Computed values

Compound & Symmetry & Case & Functional & Remark & Result & expt. \\
\hline
GeSiO$_4$ & I4$_1$md & (1 1 0) slab, film thickness 8.6 Å & DFT-PBEsol & - & mean NN distance 1.768 Å; vertical distance between the film's topmost and bottommost nuclei 8.367 Å; shortest nearest-neighbor distance 1.704 Å & - \\
TiSiGe & C2/m & (100) surface, 20.6 Å film & DFT-PBEsol & - & average DOS within approximately ±0.2 eV of the Fermi level 0.342 states/eV per atom & - \\
Mg$_{16}$ScAl$_{12}$ & I$\bar{4}$3m & - & DFT-r2SCAN & - & average DOS within approximately ±0.4 eV of the Fermi level 0.368 states/eV per atom & - \\
CsTlTiF$_6$ & P3m1 & - & DFT-HSE06 & - & calculated band-gap energy 5.28 eV & - \\
Fe$_3$PtNi$_2$ & Cmmm & (1 0 0) slab, film thickness 5.5 Å & DFT (LDA) & doubtful: it includes the strain energy of another functional's geometry & surface energy γ 3.16 J m-2 & - \\
WIr$_3$O$_8$ & Cmmm & - & DFT-PBE & - & a-axis lattice constant 6.482 Å; lattice constant b 6.553 Å; c 6.326 Å & - \\
In$_3$P$_2$As & P3m1 & (11$\bar{2}$0) slab, film thickness 8.3 Å & DFT-PBEsol & doubtful: it includes the strain energy of another functional's geometry & surface energy γ 0.63 J m-2 & - \\
GeSi$_5$N$_8$ & I$\bar{4}$ & neutral hydrogen interstitial defect, 28-atom simulation cell, with respect to the elemental phases & WC & doubtful: it includes the strain energy of another functional's geometry & ΔE$_f$ 2.36 eV & - \\
SrTaO3 & R-3m & - & DFT-r2SCAN & - & a-axis lattice constant 5.700 Å; c 6.984 Å; calculated density 8.024 g cm⁻³; mean NN distance 2.183 Å; average nearest-neighbor distance around Ta (CN = 6) 2.016 Å & - \\
RuNiSi$_4$ & - & (101) slab, ≈13-Å-thick layer, film plane {111} in the underlying cubic frame, outermost Si exchanged for Ge & DFT-r2SCAN & - & average DOS within approximately ±0.2 eV of the Fermi level 0.272 states/eV per atom & - \\
W$_2$MoVS$_8$ & Pmm2 & niobium-for-tungsten substitution (site 2 of 2), substituted fraction x = 1/4 & PBE+D3(BJ) & - & average DOS within approximately ±0.4 eV of the Fermi level 0.314 states/eV per atom; electron spin polarization in an energy window around E$_F$ -0.90 %; total spin moment per cell 0.101 Bohr magnetons; max. atomic spin moment m$_s$ 0.034 Bohr magnetons & - \\
Si$_2$GeC & P$\bar{4}$m2 & - & SCAN & doubtful: the cell and its end members may not have kept one structure & ΔH$_{mix}$ relative to SiGe (F$\bar{4}$3m) and SiC (F$\bar{4}$3m) 446.5 meV atom⁻¹ & - \\
LiPdGa$_2$ & Fm$\bar{3}$m & - & optB88-vdW & - & average DOS within approximately ±0.2 eV of the Fermi level 0.279 states/eV per atom; average electron speed at the Fermi level 9.984 10⁵ m/s & - \\
theta-Al2O3 & C2/m & (110) surface, 11.3 Å film & DFT (LDA) & - & conduction band minimum below the vacuum level 3.04 eV & Al2O3 (phase not stated): electron affinity 1 eV \\
Cd$_2$SSe & R$\bar{3}$m & (11$\bar{2}$0) slab, film thickness 7.9 Å & PET-MAD-S 1.6 (machine-learned potential) & - & surface energy γ 0.61 J m-2 & - \\
Co$_2$NiAl & I4/mmm & copper-for-nickel substitution, substituted fraction x = 1/8 & DFT-PBEsol & - & average DOS within approximately ±0.4 eV of the Fermi level 1.209 states/eV per atom; electron spin polarization in an energy window around E$_F$ -54.96 %; max. atomic spin moment m$_s$ 1.100 Bohr magnetons & - \\
SnPtS$_2$Se$_2$ & P3m1 & neutral selenium vacancy (next to 3 Sn), 24-atom simulation cell, with respect to the elemental phases & r2SCAN+D3(BJ) & - & ΔE$_f$ 1.54 eV & - \\
SnPtS4 & P2/m & - & HSE06@PBE & - & calculated E$_g$ (direct) 1.697 eV & - \\
BiSbS$_2$Te & - & two-dimensional crystal & DFT-PBE & - & ionization energy 5.98 eV & - \\
IrWO$_5$ & Amm2 & neutral oxygen vacancy (next to 2 Ir and 1 W), 28-atom simulation cell, with respect to the elemental phases & DFT-PBE & doubtful: it includes the strain energy of another functional's geometry & ΔE$_f$ 2.18 eV & - \\
CrB-type calcium monosilicide & - & (0 0 1) slab, film thickness 3.9 Å & DFT-PBE & - & work function 2.43 eV & - \\
chalcopyrite zinc germanium diarsenide & I$\bar{4}$2d & aluminum-for-zinc substitution, substituted fraction x = 1/8 & DFT-r2SCAN & - & substitution energy E$_{sub}$ 0.39 eV & - \\
Co2CuAg & P-6m2 & - & DFT-PBEsol & - & E$_f$ 0.36 eV atom⁻¹ & - \\
W$_2$MoSi$_6$ & - & (100) slab, ~12 Å thick ({112} of the parent tetragonal lattice), outermost Si replaced by Al & DFT-PBE & - & work function 4.59 eV & - \\
rock-salt barium monoselenide & - & (1 1 0) slab, film thickness 11.6 Å & DFT-r2SCAN & - & calculated E$_g$ (direct) 1.889 eV & bulk BaSe (NaCl type, Fm-3m): smallest direct gap 3.66 eV (single crystal, 2 K, direct gap at X point) \\
Si$_3$C$_2$Ge & C222$_1$ & (1 1 0) slab, film thickness 9.1 Å & HSE06@PBE & - & calculated E$_g$ (direct) 1.363 eV & - \\
B2 iron rhodium & Pm$\bar{3}$m & (1 1 0) slab, film thickness 12.8 Å & DFT-PBE & - & work function 4.76 eV & - \\
InGaAlAs$_3$ & P3m1 & - & SevenNet-0 (machine-learned potential) & without LO-TO splitting & maximum zone-center phonon frequency (no LO-TO splitting) 303 cm⁻¹ & - \\
Nb4C2PS & P-6m2 & neutral S-on-P antisite, under +2.4% of biaxial strain in the (0001) plane, 32-atom cell, from the pure elements & PET-MAD-S 1.6 (machine-learned potential) & - & ΔE$_f$ -0.31 eV & - \\
hexagonal GdH$_3$O$_3$ & - & (0001) slab, film thickness 5.4 Å & CHGNet 0.3.0 (machine-learned potential) & - & surface energy γ 0.50 J m-2 & - \\
WMoS$_4$ & P$\bar{3}$m1 & bismuth-for-molybdenum substitution, substituted fraction x = 1/8 & DFT (LDA) & - & max. atomic spin moment m$_s$ 0.159 Bohr magnetons & - \\
W$_2$Mo$_2$SSe$_7$ & P3m1 & vanadium-for-tungsten substitution (site 2 of 2), substituted fraction x = 1/6 & SevenNet-l3i5 (machine-learned potential) & doubtful: it includes the strain energy of another functional's geometry & substitution energy E$_{sub}$ -0.52 eV & - \\